compound & symmetry & theory & remark & energy of mixing from La6As2SbBi3 and La6As2SbP3 in the C2/m structure [meV/atom] \\
\hline
La$_6$As$_2$SbBiP$_2$ & C2/m & TM & doubtful: it includes the strain energy of another functional's geometry & 36.90 \\